{"compound": "4H-SiC", "system": "C_i-B_C pair, 4H polytype, charge 0, spin 1/2, on the quasi-cubic site of C, about Cs symmetry, nucleus: Si with 3 C at 1.86 to 1.87 Å and 1 B at 1.87 Å, 2.88 Å from the atom with the most spin", "method": "DD-PBE0 on HSE06 geometries", "remark": "this charge is never the stable one", "N↑ − N↓ in the atom's Voronoi cell [electrons]": 0.063}
{"compound": "diamond cubic Si", "space_group": "Fd-3m, No. 227", "system": "S_Si defect, charge +1, spin 1/2, about C3v symmetry, nucleus: Si with 3 Si at 2.35 Å and 1 S at 2.45 Å, with the most spin, mean of 3 alike", "method": "PBEsol on HSE06 geometries", "N↑ − N↓ in the atom's Voronoi cell [electrons]": 0.097}
{"compound": "monoclinic HfO2", "system": "La_Hf defect, charge 0, spin 1/2, about C1 symmetry, nucleus: Hf with 7 O at 2.02 to 2.29 Å, 3.89 Å from the atom with the most spin", "method": "HSE06", "N↑ − N↓ in the atom's Voronoi cell [electrons]": 0.005, "p-orbital spin population in the atom's PAW sphere [electrons]": 0.001, "d-projected spin magnetization within the atom's PAW sphere [electrons]": 0.002}